Relaxed structures from a DFT study of Ge on Si's site at the threading edge (a-type) dislocation in SiC (P63mc)

They can include metastable forms and reference structures, such as a clean host or a free molecule. Learned potentials proposed many of the starting structures, and made any amorphous part.

The defect in the dipole's cell (C240GeSi239), relaxed in r2SCAN:
480
Lattice="13.9724 -16.1839 0.0157 16.7774 16.1839 -0.0009 0 0 10.0766" pbc="T T T"
Si 3.009 -3.271 0.006
Si 8.903 -3.333 0.008
Si 11.851 -3.2 0.007
Si 9.946 -0.525 0.007
Si 26.5 -0.404 0.015
Si 23.347 -0.281 0.022
Si 4.048 2.109 0.01
Si 7.647 2.097 0.023
Si 9.009 4.91 0.001
Si 21.185 5.195 0.008
Si 16.813 13.046 0.001
Si 4.807 -0.773 0.076
Si 7.113 -0.804 0.111
Si 19.145 -0.234 0.065
C 5.959 -3.473 1.85
C 19.71 2.606 1.84
C 14.842 -13.965 1.9
C 10.426 -11.253 1.89
C 13.495 -11.275 1.898
C 16.627 -11.311 1.908
C 8.999 -8.595 1.883
C 12.038 -8.607 1.892
C 15.117 -8.588 1.9
C 18.234 -8.565 1.906
C 21.333 -8.543 1.91
C 7.485 -6.011 1.876
C 10.505 -5.965 1.887
C 13.531 -5.905 1.895
C 16.62 -5.842 1.898
C 22.901 -5.762 1.907
C 19.762 -5.726 1.913
C 8.909 -3.368 1.884
C 3.024 -3.264 1.888
C 11.853 -3.226 1.895
C 14.886 -3.165 1.896
C 18.024 -3.05 1.902
C 24.615 -3.08 1.91
C 7.299 -0.762 1.936
C 4.678 -0.681 1.927
C 1.836 -0.493 1.876
C 10.034 -0.547 1.886
C 12.969 -0.457 1.889
C 15.977 -0.391 1.893
C 26.527 -0.413 1.903
C 29.589 -0.444 1.899
C 23.421 -0.312 1.908
C 18.958 -0.121 1.887
C 4.104 2.098 1.897
C 7.503 2.056 1.904
C 10.774 2.212 1.893
C 13.878 2.298 1.882
C 25.484 2.303 1.885
C 28.511 2.25 1.894
C 16.847 2.405 1.862
C 22.589 2.487 1.855
C 5.819 4.815 1.893
C 8.977 4.884 1.901
C 12.102 4.972 1.891
C 15.154 5.04 1.881
C 24.194 5.028 1.877
C 18.146 5.122 1.872
C 21.18 5.138 1.88
C 22.724 7.648 1.878
C 10.471 7.668 1.893
C 13.562 7.699 1.887
C 16.607 7.724 1.881
C 19.65 7.694 1.879
C 21.201 10.216 1.875
C 18.177 10.332 1.883
C 12.056 10.386 1.889
C 15.137 10.379 1.885
C 16.819 13.032 1.887
C 13.765 13.063 1.889
C 21.386 -2.948 1.964
Si 13.207 -14.86 2.528
Si 11.918 -12.162 2.526
Si 15.017 -12.183 2.524
Si 10.499 -9.493 2.525
Si 13.565 -9.494 2.526
Si 16.671 -9.493 2.526
Si 19.789 -9.51 2.526
Si 9.001 -6.861 2.523
Si 5.948 -6.82 2.522
Si 12.031 -6.839 2.524
Si 15.096 -6.785 2.524
Si 18.215 -6.712 2.527
Si 21.327 -6.681 2.533
Si 7.455 -4.296 2.515
Si 4.45 -4.25 2.515
Si 10.423 -4.215 2.521
Si 13.412 -4.12 2.523
Si 16.512 -4.031 2.523
Si 26.141 -4.008 2.535
Si 5.979 -1.773 2.511
Si 8.729 -1.624 2.52
Si 3.191 -1.503 2.534
Si 11.57 -1.44 2.519
Si 14.559 -1.375 2.512
Si 24.905 -1.304 2.547
Si 28.001 -1.346 2.534
Si 17.676 -1.248 2.498
Si 5.708 0.978 2.471
Si 9.283 1.173 2.505
Si 2.368 1.256 2.506
Si 12.438 1.318 2.511
Si 15.472 1.391 2.505
Si 23.921 1.447 2.537
Si 26.92 1.357 2.53
Si 18.393 1.538 2.479
Si 4.208 3.915 2.501
Si 7.419 3.894 2.501
Si 10.592 4.016 2.51
Si 13.681 4.089 2.512
Si 25.646 4.071 2.524
Si 16.694 4.166 2.508
Si 22.658 4.231 2.529
Si 19.667 4.307 2.524
Si 8.929 6.721 2.516
Si 12.036 6.775 2.517
Si 15.099 6.813 2.516
Si 24.233 6.763 2.523
Si 18.124 6.851 2.519
Si 21.181 6.85 2.523
Si 19.665 9.417 2.521
Si 10.483 9.488 2.519
Si 13.587 9.485 2.518
Si 16.639 9.476 2.52
Si 15.258 12.149 2.519
Si 18.269 12.081 2.521
Si 17.062 14.806 2.517
Si 22.974 -3.943 2.561
Si 19.723 -3.847 2.555
Si 21.101 1.827 2.646
Si 21.886 -1.251 2.684
C 5.958 -1.862 4.327
C 13.258 -14.865 4.427
C 11.941 -12.17 4.422
C 15.035 -12.187 4.424
C 10.507 -9.502 4.416
C 13.574 -9.501 4.422
C 16.676 -9.495 4.428
C 19.791 -9.523 4.435
C 9.004 -6.872 4.406
C 12.03 -6.851 4.416
C 5.945 -6.83 4.402
C 15.092 -6.792 4.425
C 18.216 -6.718 4.433
C 21.328 -6.694 4.439
C 4.444 -4.278 4.387
C 7.456 -4.327 4.391
C 10.419 -4.24 4.405
C 13.391 -4.135 4.418
C 16.492 -4.041 4.428
C 26.167 -4.018 4.435
C 8.755 -1.701 4.401
C 3.235 -1.525 4.408
C 11.528 -1.468 4.414
C 14.503 -1.403 4.41
C 28.062 -1.358 4.427
C 17.601 -1.302 4.394
C 21.973 -1.278 4.429
C 24.983 -1.307 4.431
C 5.654 1.057 4.416
C 9.258 1.174 4.422
C 2.407 1.26 4.417
C 12.383 1.307 4.417
C 26.973 1.347 4.422
C 15.41 1.38 4.41
C 23.974 1.424 4.414
C 18.311 1.578 4.39
C 21.126 1.686 4.383
C 4.212 3.923 4.411
C 7.41 3.866 4.415
C 10.578 4.005 4.415
C 13.661 4.074 4.413
C 25.663 4.06 4.417
C 16.674 4.162 4.406
C 22.674 4.221 4.405
C 19.653 4.288 4.401
C 8.923 6.705 4.419
C 12.033 6.761 4.416
C 15.095 6.804 4.411
C 18.118 6.845 4.402
C 21.177 6.841 4.4
C 24.239 6.761 4.407
C 19.663 9.406 4.399
C 10.493 9.468 4.422
C 13.597 9.475 4.415
C 16.646 9.469 4.407
C 15.285 12.139 4.411
C 18.288 12.07 4.401
C 17.117 14.79 4.412
C 22.99 -3.98 4.466
C 19.729 -3.836 4.454
Si 14.874 -13.971 5.048
Si 10.44 -11.263 5.046
Si 13.509 -11.283 5.045
Si 16.634 -11.316 5.041
Si 9.001 -8.602 5.044
Si 12.041 -8.616 5.044
Si 15.118 -8.595 5.044
Si 18.235 -8.575 5.045
Si 21.332 -8.555 5.048
Si 7.481 -6.03 5.042
Si 10.499 -5.981 5.043
Si 13.52 -5.917 5.043
Si 16.611 -5.852 5.045
Si 19.762 -5.74 5.046
Si 5.954 -3.52 5.046
Si 8.897 -3.423 5.048
Si 3.049 -3.28 5.035
Si 11.823 -3.243 5.042
Si 14.853 -3.179 5.041
Si 18.002 -3.071 5.048
Si 4.792 -0.699 5.002
Si 12.896 -0.47 5.046
Si 15.868 -0.378 5.044
Si 26.6 -0.424 5.048
Si 23.496 -0.339 5.033
Si 7.493 2.014 5.039
Si 4.104 2.112 5.023
Si 10.747 2.206 5.038
Si 28.548 2.24 5.049
Si 13.835 2.287 5.04
Si 25.518 2.288 5.049
Si 16.794 2.414 5.047
Si 22.597 2.464 5.032
Si 19.73 2.554 5.036
Si 5.817 4.803 5.031
Si 8.967 4.862 5.028
Si 12.091 4.96 5.034
Si 15.141 5.033 5.036
Si 24.202 5.025 5.044
Si 18.143 5.113 5.041
Si 21.177 5.117 5.032
Si 22.72 7.637 5.04
Si 10.474 7.652 5.034
Si 13.564 7.691 5.036
Si 16.61 7.717 5.037
Si 19.649 7.685 5.038
Si 21.198 10.202 5.04
Si 18.188 10.325 5.036
Si 12.071 10.377 5.037
Si 15.152 10.373 5.037
Si 16.852 13.023 5.037
Si 13.802 13.057 5.035
Si 22.918 -5.786 5.056
Si 24.65 -3.084 5.052
Si 21.445 -2.937 5.074
Si 7.271 -1.024 5.098
Si 9.961 -0.563 5.063
Si 1.914 -0.502 5.057
Si 29.656 -0.453 5.054
Si 18.672 -0.054 5.099
C 14.864 -13.967 6.942
C 13.503 -11.271 6.935
C 16.626 -11.308 6.936
C 10.438 -11.247 6.931
C 9.006 -8.578 6.924
C 12.04 -8.597 6.931
C 15.116 -8.587 6.937
C 18.234 -8.579 6.944
C 21.333 -8.553 6.948
C 7.486 -5.998 6.916
C 10.496 -5.947 6.925
C 13.523 -5.898 6.933
C 16.615 -5.847 6.941
C 19.751 -5.748 6.943
C 5.954 -3.498 6.907
C 8.871 -3.351 6.914
C 3.041 -3.278 6.904
C 11.816 -3.219 6.925
C 14.861 -3.164 6.932
C 18.001 -3.068 6.939
C 24.607 -3.067 6.947
C 5.133 -0.784 6.875
C 6.772 -0.808 6.889
C 2.036 -0.508 6.939
C 9.805 -0.55 6.94
C 12.868 -0.466 6.931
C 15.905 -0.406 6.924
C 26.603 -0.418 6.94
C 29.68 -0.45 6.942
C 18.94 -0.298 6.882
C 23.56 -0.331 6.914
C 4.106 2.114 6.926
C 7.583 2.088 6.936
C 10.793 2.228 6.933
C 28.54 2.248 6.938
C 13.872 2.295 6.93
C 25.518 2.302 6.934
C 16.859 2.376 6.926
C 22.628 2.549 6.896
C 19.737 2.587 6.898
C 5.829 4.795 6.932
C 8.993 4.898 6.923
C 12.109 4.983 6.926
C 15.161 5.037 6.923
C 18.154 5.125 6.917
C 24.207 5.057 6.922
C 21.18 5.177 6.9
C 10.472 7.676 6.93
C 13.566 7.705 6.926
C 16.612 7.73 6.92
C 19.647 7.713 6.913
C 22.724 7.672 6.916
C 21.197 10.225 6.913
C 18.182 10.34 6.916
C 12.056 10.395 6.931
C 15.146 10.387 6.924
C 16.849 13.034 6.92
C 13.782 13.067 6.925
C 22.887 -5.751 6.953
C 21.32 -2.886 6.976
Si 4.58 -2.492 7.546
Si 19.508 -2.066 7.544
Si 22.331 0.846 7.536
Si 20.118 0.906 7.542
Si 21.194 3.483 7.548
Si 16.519 -13.111 7.57
Si 13.354 -13.049 7.568
Si 11.989 -10.369 7.565
Si 15.081 -10.39 7.565
Si 18.226 -10.433 7.567
Si 8.964 -10.313 7.566
Si 7.49 -7.712 7.563
Si 10.522 -7.703 7.564
Si 13.567 -7.69 7.564
Si 16.662 -7.671 7.565
Si 19.776 -7.616 7.567
Si 5.958 -5.182 7.563
Si 8.964 -5.096 7.567
Si 11.968 -5.005 7.562
Si 15.025 -4.965 7.562
Si 18.137 -4.887 7.563
Si 24.49 -4.867 7.569
Si 21.316 -4.793 7.565
Si 7.343 -2.546 7.569
Si 10.246 -2.331 7.564
Si 13.256 -2.256 7.56
Si 16.328 -2.198 7.561
Si 26.259 -2.191 7.569
Si 23.092 -2.074 7.562
Si 3.756 0.341 7.566
Si 8.088 0.337 7.586
Si 0.56 0.446 7.561
Si 11.23 0.452 7.568
Si 14.286 0.518 7.567
Si 25.159 0.537 7.569
Si 28.209 0.479 7.572
Si 17.276 0.618 7.574
Si 5.837 2.926 7.569
Si 9.123 3.091 7.557
Si 12.275 3.193 7.559
Si 27.071 3.173 7.568
Si 15.312 3.265 7.563
Si 24.127 3.325 7.56
Si 18.25 3.397 7.558
Si 7.387 5.771 7.554
Si 10.52 5.858 7.554
Si 13.611 5.92 7.556
Si 16.638 5.98 7.559
Si 19.658 5.998 7.559
Si 22.715 5.958 7.561
Si 21.189 8.513 7.559
Si 8.907 8.588 7.557
Si 12.02 8.596 7.556
Si 15.096 8.617 7.557
Si 18.142 8.597 7.557
Si 19.728 11.161 7.556
Si 13.634 11.288 7.555
Si 16.704 11.266 7.556
Si 18.424 13.903 7.555
Si 15.382 13.961 7.554
C 8.952 -10.308 9.447
C 7.493 -7.696 9.442
C 5.962 -5.151 9.435
C 8.981 -5.078 9.449
C 4.523 -2.477 9.429
C 7.401 -2.504 9.434
C 3.567 0.369 9.435
C 8.286 0.375 9.442
C 11.342 0.474 9.449
C 17.434 0.621 9.441
C 20.401 0.898 9.428
C 22.036 0.857 9.429
C 15.357 3.28 9.443
C 24.094 3.327 9.434
C 18.289 3.398 9.423
C 21.199 3.533 9.414
C 16.651 5.985 9.442
C 19.661 6.016 9.437
C 22.719 5.977 9.438
C 21.194 8.525 9.441
C 15.094 8.623 9.449
C 18.138 8.604 9.444
C 19.715 11.168 9.445
C 16.687 11.275 9.449
C 18.375 13.915 9.446
C 15.336 13.969 9.449
C 14.434 -15.725 9.46
C 16.49 -13.102 9.473
C 13.317 -13.038 9.463
C 11.975 -10.36 9.458
C 15.071 -10.382 9.466
C 18.226 -10.435 9.473
C 10.523 -7.694 9.452
C 13.568 -7.679 9.461
C 16.666 -7.664 9.467
C 19.772 -7.611 9.475
C 11.985 -4.987 9.457
C 15.042 -4.95 9.461
C 18.15 -4.872 9.467
C 24.476 -4.86 9.471
C 21.314 -4.841 9.459
C 10.297 -2.306 9.452
C 13.306 -2.238 9.457
C 16.373 -2.179 9.462
C 26.218 -2.185 9.47
C 23.087 -2.057 9.457
C 19.509 -2.02 9.457
C 14.385 0.533 9.454
C 28.126 0.49 9.464
C 25.033 0.556 9.467
C 5.841 2.884 9.467
C 9.157 3.107 9.465
C 12.317 3.208 9.455
C 27.034 3.186 9.454
C 7.388 5.772 9.461
C 10.532 5.868 9.458
C 13.625 5.931 9.45
C 8.909 8.588 9.46
C 12.018 8.604 9.454
C 13.616 11.296 9.452
Si 14.813 -13.962 10.087
Si 13.482 -11.264 10.085
Si 16.61 -11.304 10.087
Si 10.418 -11.238 10.083
Si 8.998 -8.572 10.082
Si 12.035 -8.59 10.082
Si 15.112 -8.579 10.083
Si 18.232 -8.576 10.085
Si 21.333 -8.547 10.088
Si 7.485 -5.977 10.081
Si 10.504 -5.94 10.082
Si 13.533 -5.886 10.081
Si 16.625 -5.836 10.08
Si 19.751 -5.755 10.087
Si 22.889 -5.753 10.085
Si 5.954 -3.435 10.064
Si 14.893 -3.146 10.08
Si 24.59 -3.052 10.088
Si 18.023 -3.045 10.079
Ge 21.314 -2.896 10.069
Si 1.905 -0.496 10.069
Si 12.959 -0.446 10.081
Si 16.016 -0.382 10.083
Si 29.595 -0.44 10.089
Si 10.848 2.24 10.079
Si 13.93 2.31 10.074
Si 25.461 2.317 10.082
Si 28.488 2.256 10.085
Si 16.924 2.389 10.064
Si 22.562 2.534 10.063
Si 19.812 2.576 10.057
Si 5.828 4.793 10.071
Si 12.129 4.995 10.075
Si 15.181 5.05 10.073
Si 18.18 5.127 10.073
Si 24.186 5.054 10.077
Si 10.478 7.683 10.073
Si 13.57 7.715 10.074
Si 16.616 7.734 10.076
Si 19.651 7.726 10.079
Si 22.728 7.683 10.079
Si 21.202 10.245 10.078
Si 18.172 10.345 10.078
Si 12.046 10.405 10.072
Si 15.134 10.394 10.075
Si 13.751 13.079 10.075

The defect in the dipole's cell (C240GeSi239), relaxed in r2SCAN:
480
Lattice="13.9724 -16.1839 0.0157 16.7774 16.1839 -0.0009 0 0 10.0766" pbc="T T T"
Si 3.009 -3.27 0.005
Si 8.905 -3.334 0.008
Si 11.854 -3.201 0.008
Si 9.946 -0.526 0.007
Si 12.958 -0.447 0.006
Si 16.016 -0.384 0.011
Si 23.326 -0.298 0.026
Si 4.046 2.111 0.009
Si 7.646 2.098 0.023
Si 10.846 2.241 0.004
Si 9.007 4.912 0.002
Si 21.183 5.195 0.007
Si 4.808 -0.772 0.075
Si 7.114 -0.805 0.112
Si 19.151 -0.25 0.083
C 5.96 -3.473 1.849
C 19.708 2.608 1.849
C 14.841 -13.965 1.899
C 10.425 -11.254 1.889
C 13.494 -11.275 1.897
C 16.627 -11.31 1.907
C 8.999 -8.595 1.882
C 12.038 -8.607 1.892
C 15.118 -8.587 1.9
C 18.235 -8.563 1.906
C 21.333 -8.542 1.909
C 7.485 -6.011 1.876
C 10.506 -5.965 1.886
C 13.532 -5.905 1.895
C 16.621 -5.841 1.899
C 22.901 -5.762 1.906
C 19.763 -5.725 1.912
C 8.91 -3.369 1.884
C 3.025 -3.263 1.887
C 11.855 -3.226 1.896
C 14.888 -3.165 1.898
C 24.616 -3.084 1.904
C 18.025 -3.05 1.905
C 21.388 -2.947 1.893
C 7.302 -0.765 1.935
C 4.68 -0.679 1.926
C 1.837 -0.492 1.874
C 10.034 -0.547 1.886
C 12.968 -0.457 1.891
C 15.976 -0.391 1.898
C 26.53 -0.415 1.898
C 29.59 -0.444 1.897
C 23.43 -0.317 1.907
C 18.957 -0.123 1.899
C 4.102 2.1 1.896
C 7.5 2.057 1.904
C 10.773 2.212 1.894
C 28.51 2.249 1.891
C 13.876 2.298 1.885
C 25.482 2.3 1.882
C 16.846 2.405 1.868
C 22.588 2.491 1.862
C 5.818 4.816 1.893
C 8.975 4.885 1.902
C 12.1 4.972 1.892
C 15.153 5.04 1.883
C 24.195 5.028 1.873
C 18.144 5.123 1.875
C 21.177 5.139 1.879
C 22.724 7.649 1.877
C 10.47 7.668 1.893
C 13.561 7.698 1.888
C 16.607 7.724 1.883
C 19.649 7.696 1.879
C 21.201 10.217 1.874
C 18.177 10.333 1.883
C 12.057 10.384 1.888
C 15.137 10.379 1.885
C 16.819 13.033 1.886
C 13.765 13.062 1.886
Si 13.207 -14.86 2.526
Si 11.917 -12.163 2.524
Si 15.016 -12.183 2.523
Si 10.499 -9.495 2.524
Si 13.565 -9.495 2.525
Si 16.671 -9.491 2.526
Si 19.789 -9.508 2.526
Si 9.002 -6.861 2.523
Si 5.948 -6.82 2.521
Si 12.031 -6.84 2.524
Si 15.097 -6.784 2.525
Si 18.217 -6.71 2.527
Si 21.328 -6.68 2.532
Si 7.456 -4.296 2.515
Si 4.451 -4.249 2.515
Si 10.424 -4.216 2.522
Si 13.414 -4.12 2.524
Si 16.514 -4.03 2.525
Si 26.141 -4.01 2.533
Si 22.973 -3.941 2.547
Si 19.727 -3.845 2.541
Si 5.98 -1.772 2.511
Si 8.731 -1.626 2.521
Si 3.193 -1.502 2.533
Si 11.57 -1.441 2.52
Si 14.558 -1.376 2.514
Si 24.913 -1.309 2.539
Si 28.003 -1.347 2.531
Si 17.675 -1.249 2.505
Si 5.702 0.98 2.471
Si 9.281 1.173 2.505
Si 2.367 1.257 2.505
Si 12.436 1.318 2.513
Si 15.47 1.391 2.509
Si 23.921 1.444 2.535
Si 26.919 1.355 2.526
Si 18.391 1.538 2.486
Si 4.207 3.916 2.501
Si 7.418 3.894 2.501
Si 10.59 4.017 2.511
Si 13.679 4.09 2.514
Si 25.645 4.069 2.521
Si 16.693 4.166 2.511
Si 22.658 4.236 2.528
Si 19.666 4.309 2.529
Si 8.928 6.721 2.516
Si 12.035 6.776 2.517
Si 15.099 6.813 2.518
Si 24.234 6.763 2.521
Si 18.123 6.853 2.521
Si 21.181 6.852 2.523
Si 19.665 9.418 2.521
Si 10.483 9.488 2.518
Si 13.588 9.484 2.517
Si 16.639 9.477 2.52
Si 15.258 12.149 2.518
Si 18.269 12.082 2.521
Si 17.063 14.807 2.515
Si 21.893 -1.261 2.659
Si 21.101 1.83 2.652
C 5.96 -1.861 4.328
C 13.258 -14.865 4.425
C 11.941 -12.17 4.42
C 15.035 -12.186 4.423
C 10.507 -9.503 4.415
C 13.574 -9.5 4.421
C 16.677 -9.494 4.428
C 19.791 -9.522 4.435
C 9.005 -6.871 4.405
C 12.031 -6.852 4.416
C 5.945 -6.829 4.401
C 15.094 -6.791 4.425
C 18.218 -6.715 4.434
C 21.329 -6.694 4.438
C 4.445 -4.277 4.387
C 7.457 -4.327 4.391
C 10.42 -4.241 4.405
C 13.393 -4.135 4.419
C 16.496 -4.04 4.43
C 26.168 -4.023 4.432
C 19.736 -3.832 4.444
C 8.757 -1.703 4.401
C 3.237 -1.524 4.407
C 11.528 -1.469 4.415
C 14.502 -1.403 4.412
C 28.067 -1.36 4.424
C 17.6 -1.302 4.401
C 21.978 -1.288 4.405
C 24.995 -1.317 4.419
C 5.651 1.059 4.416
C 9.256 1.173 4.423
C 2.406 1.261 4.416
C 12.382 1.307 4.419
C 26.973 1.345 4.419
C 15.408 1.381 4.414
C 23.972 1.419 4.413
C 18.309 1.578 4.398
C 21.124 1.686 4.389
C 4.211 3.925 4.411
C 7.409 3.867 4.415
C 10.576 4.005 4.416
C 13.659 4.075 4.415
C 25.662 4.058 4.416
C 16.673 4.162 4.409
C 22.673 4.229 4.398
C 19.652 4.289 4.406
C 8.923 6.705 4.419
C 12.032 6.761 4.417
C 15.095 6.804 4.412
C 18.118 6.846 4.404
C 21.176 6.843 4.399
C 24.239 6.763 4.406
C 19.663 9.408 4.398
C 10.492 9.468 4.422
C 13.598 9.473 4.414
C 16.646 9.469 4.407
C 15.286 12.138 4.409
C 18.289 12.071 4.4
C 17.119 14.791 4.411
C 22.988 -3.981 4.456
Si 14.874 -13.971 5.047
Si 10.439 -11.264 5.044
Si 13.509 -11.283 5.043
Si 16.633 -11.315 5.04
Si 9.002 -8.602 5.043
Si 12.041 -8.617 5.044
Si 15.118 -8.595 5.043
Si 18.236 -8.574 5.045
Si 21.332 -8.554 5.048
Si 7.481 -6.03 5.042
Si 10.5 -5.982 5.043
Si 13.522 -5.917 5.044
Si 16.613 -5.851 5.046
Si 19.766 -5.736 5.045
Si 5.955 -3.52 5.045
Si 8.899 -3.424 5.048
Si 3.05 -3.279 5.034
Si 11.824 -3.244 5.042
Si 14.855 -3.18 5.043
Si 24.652 -3.09 5.048
Si 4.794 -0.698 5.002
Si 12.895 -0.47 5.048
Si 15.866 -0.378 5.048
Si 23.509 -0.357 5.015
Si 26.605 -0.427 5.045
Si 7.491 2.014 5.039
Si 4.103 2.113 5.022
Si 10.745 2.207 5.039
Si 28.548 2.239 5.046
Si 13.832 2.287 5.043
Si 25.516 2.284 5.048
Si 22.598 2.473 5.022
Si 19.728 2.554 5.041
Si 5.817 4.804 5.031
Si 8.966 4.862 5.028
Si 12.089 4.96 5.035
Si 15.139 5.033 5.039
Si 24.203 5.027 5.043
Si 18.142 5.114 5.044
Si 21.177 5.121 5.032
Si 22.72 7.638 5.039
Si 10.473 7.653 5.035
Si 13.563 7.69 5.037
Si 16.609 7.718 5.038
Si 19.649 7.688 5.038
Si 21.199 10.203 5.039
Si 18.188 10.326 5.036
Si 12.072 10.374 5.036
Si 15.153 10.372 5.037
Si 16.853 13.024 5.035
Si 13.803 13.055 5.033
Si 22.916 -5.785 5.054
Si 18.008 -3.069 5.05
Si 21.446 -2.939 5.064
Si 7.273 -1.027 5.1
Si 9.96 -0.564 5.064
Si 1.915 -0.502 5.056
Si 29.659 -0.453 5.053
Si 18.67 -0.053 5.11
Si 16.792 2.414 5.052
C 14.863 -13.966 6.941
C 13.502 -11.271 6.933
C 16.626 -11.307 6.936
C 10.437 -11.25 6.93
C 9.007 -8.577 6.923
C 12.04 -8.598 6.93
C 15.117 -8.586 6.937
C 18.235 -8.576 6.944
C 21.333 -8.552 6.947
C 7.486 -5.998 6.916
C 10.498 -5.947 6.925
C 13.524 -5.898 6.934
C 16.617 -5.846 6.943
C 19.755 -5.743 6.946
C 5.955 -3.498 6.906
C 8.873 -3.352 6.914
C 3.042 -3.277 6.904
C 11.818 -3.22 6.926
C 14.864 -3.164 6.934
C 18.009 -3.068 6.945
C 24.612 -3.083 6.946
C 5.134 -0.782 6.875
C 6.773 -0.809 6.889
C 9.804 -0.55 6.941
C 2.038 -0.507 6.938
C 12.866 -0.466 6.933
C 29.683 -0.45 6.941
C 15.899 -0.407 6.927
C 23.61 -0.388 6.889
C 26.613 -0.423 6.937
C 18.929 -0.301 6.896
C 4.105 2.115 6.926
C 7.581 2.089 6.936
C 10.791 2.228 6.935
C 28.539 2.247 6.935
C 13.869 2.296 6.933
C 25.514 2.295 6.933
C 16.855 2.376 6.932
C 19.731 2.592 6.906
C 22.625 2.595 6.872
C 5.828 4.796 6.932
C 8.992 4.898 6.924
C 12.106 4.983 6.927
C 15.159 5.038 6.926
C 18.151 5.129 6.92
C 24.209 5.061 6.921
C 21.175 5.187 6.901
C 10.47 7.677 6.931
C 13.566 7.704 6.927
C 16.611 7.731 6.921
C 19.644 7.718 6.913
C 22.724 7.673 6.915
C 21.198 10.226 6.912
C 18.182 10.342 6.916
C 12.059 10.389 6.93
C 15.147 10.386 6.924
C 16.849 13.035 6.919
C 13.784 13.064 6.923
C 22.885 -5.749 6.955
C 21.323 -2.886 6.965
Si 4.581 -2.491 7.545
Ge 22.292 0.805 7.506
Si 21.192 3.495 7.547
Si 16.518 -13.11 7.569
Si 13.353 -13.049 7.567
Si 11.988 -10.371 7.564
Si 15.08 -10.389 7.564
Si 18.226 -10.431 7.567
Si 8.965 -10.312 7.564
Si 7.49 -7.712 7.562
Si 10.523 -7.703 7.564
Si 13.567 -7.691 7.564
Si 16.662 -7.67 7.565
Si 19.777 -7.612 7.567
Si 5.958 -5.181 7.563
Si 8.964 -5.097 7.567
Si 11.969 -5.005 7.563
Si 15.026 -4.965 7.563
Si 18.139 -4.887 7.565
Si 24.494 -4.876 7.567
Si 21.318 -4.781 7.571
Si 7.344 -2.547 7.569
Si 10.247 -2.331 7.564
Si 13.257 -2.256 7.562
Si 16.333 -2.198 7.563
Si 26.26 -2.196 7.565
Si 19.524 -2.073 7.559
Si 23.093 -2.099 7.564
Si 3.756 0.341 7.566
Si 8.086 0.337 7.586
Si 0.561 0.446 7.559
Si 11.228 0.452 7.569
Si 14.281 0.518 7.57
Si 25.163 0.524 7.564
Si 28.211 0.477 7.569
Si 17.264 0.618 7.581
Si 20.066 0.921 7.578
Si 5.835 2.927 7.569
Si 9.121 3.091 7.558
Si 12.272 3.194 7.561
Si 27.067 3.168 7.566
Si 15.309 3.266 7.567
Si 24.127 3.326 7.557
Si 18.243 3.403 7.564
Si 7.386 5.772 7.554
Si 10.518 5.859 7.555
Si 13.61 5.92 7.558
Si 16.636 5.983 7.561
Si 19.655 6.004 7.56
Si 22.715 5.96 7.56
Si 21.189 8.514 7.559
Si 8.905 8.59 7.557
Si 12.021 8.594 7.556
Si 15.095 8.617 7.557
Si 18.14 8.6 7.557
Si 19.729 11.163 7.556
Si 13.635 11.286 7.554
Si 16.704 11.267 7.555
Si 18.425 13.904 7.554
Si 15.382 13.961 7.552
C 8.951 -10.309 9.445
C 7.492 -7.697 9.442
C 5.962 -5.15 9.434
C 8.982 -5.079 9.449
C 4.524 -2.476 9.428
C 7.402 -2.505 9.434
C 3.567 0.37 9.434
C 8.285 0.376 9.442
C 17.433 0.617 9.446
C 15.354 3.28 9.447
C 24.088 3.322 9.431
C 18.284 3.4 9.429
C 21.193 3.532 9.415
C 16.648 5.986 9.444
C 19.659 6.017 9.438
C 22.717 5.976 9.437
C 21.194 8.526 9.44
C 15.092 8.624 9.449
C 18.136 8.606 9.445
C 19.715 11.169 9.445
C 16.686 11.276 9.449
C 18.374 13.916 9.446
C 15.332 13.969 9.448
C 14.433 -15.724 9.459
C 16.489 -13.1 9.472
C 13.315 -13.039 9.462
C 11.974 -10.361 9.457
C 15.07 -10.381 9.466
C 18.226 -10.431 9.473
C 10.523 -7.695 9.451
C 13.568 -7.679 9.461
C 16.666 -7.662 9.467
C 19.776 -7.601 9.474
C 22.877 -7.588 9.475
C 11.986 -4.988 9.457
C 15.043 -4.95 9.462
C 18.151 -4.871 9.468
C 24.476 -4.862 9.469
C 21.315 -4.779 9.476
C 10.299 -2.306 9.453
C 13.31 -2.238 9.459
C 16.385 -2.179 9.464
C 26.207 -2.188 9.466
C 19.577 -2.051 9.483
C 23.025 -2.088 9.471
C 11.341 0.475 9.45
C 14.384 0.533 9.457
C 25.019 0.545 9.462
C 28.122 0.488 9.461
C 20.387 0.899 9.451
C 22.008 0.852 9.488
C 5.84 2.886 9.466
C 9.155 3.108 9.466
C 12.315 3.209 9.457
C 27.029 3.182 9.452
C 7.387 5.775 9.461
C 10.529 5.87 9.459
C 13.623 5.931 9.452
C 12.017 8.604 9.454
C 13.615 11.295 9.451
Si 14.811 -13.961 10.085
Si 13.481 -11.265 10.084
Si 16.609 -11.302 10.086
Si 10.415 -11.241 10.081
Si 8.997 -8.573 10.081
Si 12.034 -8.591 10.082
Si 15.112 -8.579 10.083
Si 18.233 -8.571 10.085
Si 21.333 -8.543 10.088
Si 7.486 -5.977 10.081
Si 10.505 -5.94 10.082
Si 13.534 -5.886 10.081
Si 16.626 -5.835 10.081
Si 19.756 -5.741 10.088
Si 22.885 -5.741 10.084
Si 5.955 -3.435 10.064
Si 14.9 -3.146 10.082
Si 24.575 -3.055 10.084
Si 18.043 -3.046 10.082
Si 21.323 -2.912 10.072
Si 1.904 -0.496 10.068
Si 26.494 -0.407 10.086
Si 29.593 -0.44 10.087
Si 13.928 2.311 10.077
Si 25.454 2.309 10.078
Si 28.485 2.254 10.083
Si 16.922 2.387 10.07
Si 22.556 2.533 10.069
Si 19.805 2.582 10.068
Si 5.828 4.796 10.071
Si 12.126 4.996 10.076
Si 15.18 5.05 10.076
Si 18.177 5.129 10.076
Si 24.185 5.051 10.074
Si 10.476 7.687 10.074
Si 13.569 7.715 10.075
Si 16.615 7.736 10.077
Si 19.65 7.728 10.079
Si 22.727 7.682 10.078
Si 21.202 10.245 10.078
Si 18.172 10.346 10.078
Si 12.046 10.404 10.072
Si 15.134 10.395 10.074
Si 16.811 13.046 10.076
Si 13.746 13.078 10.073
